DFT results

interstitial carbon in the asymmetric Σ75 52.2° grain boundary (3 -4 0)/(2 -11 10) of body-centred cubic molybdenum (site ranked 118 of 140 from the most stable by a learned potential, 0.67 solute atoms per nm²) was studied in RPBE (remark: not checked against measurements), where its segregation energy E_seg, referenced to the lowest-energy site in bulk Mo (negative means segregation is favorable) equals -0.20 eV.